Compound  Space group  System  Theory  Result
monoclinic CdZn5STe2Se3  #8  -  r²SCAN  E_form -0.73 eV per atom
tetragonal SrGe2  #141  -  GGA-PBEsol  incompressibility 48 GPa
orthorhombic Mo2Ru3Ir2Rh  #38  -  r²SCAN  theoretical Eg 0.00 eV
trigonal ordered HgSe0.5Te0.5  #156  on the lattice of Cd2SeTe  r²SCAN  mean NN distance 2.729 Å; average Hg-site bond length (4 nearest neighbors) 2.751 Å